DFT results

compound	space group	system	method	remark	result
(0 0 1) cubic B1 Cs1 H4 surface	F-43m, No. 216	7.2 Å film	DFT (LDA)	-	ionization energy 6.54 eV
Sn4PtS8Se2	Cm	sheet, 2 layers	rVV10	doubtful: the reference from which the result counts may be unsound	conduction band minimum below the vacuum level 5.30 eV
Mg2Rh	I4/mmm	-	SG4	-	DOS near E_F (about ±0.4 eV) 0.348 states/eV per atom
triclinic As3 B1 Ga3 N1	P1, No. 1	-	HISS	-	DOS near E_F (about ±0.4 eV) 0.023 states/eV per atom
InGa3Se3S	Pm	sheet, 2 layers	TASK	doubtful	conduction band minimum below the vacuum level 3.42 eV
(11-20) trigonal Au1 Pt2 Zn7 surface	P3m1, No. 156	6.4 Å film	DFT-PBEsol	doubtful	DOS near E_F (about ±0.2 eV) 0.417 states/eV per atom
InAlSbAs	P3m1	(11-20) surface, 17.3 Å film	DFT (LDA)	-	calculated smallest direct gap 0.446 eV
tetragonal Ag4 Cu3	I4/mmm, No. 139	-	PET-MAD-S 1.6 (machine-learned potential)	-	atomic volume 14.8 Å3/atom